Computed values

Within PET-OMat-S (machine-learned potential), MgCdSSe in P3m1 is found to have a lowest optical phonon frequency at Γ (imaginary shown as negative) of 59.40 1/cm, an orientation-averaged phonon thermal conductivity at room temperature of 8.470 W/(m·K), a κ_lat ⊥ c at room temperature of 9.270 W/(m·K), a lattice contribution to the c-axis thermal conductivity at room temperature of 6.869 W/(m·K) and an average lattice thermal conductivity of the isotopically pure crystal at room temperature of 8.745 W/(m·K).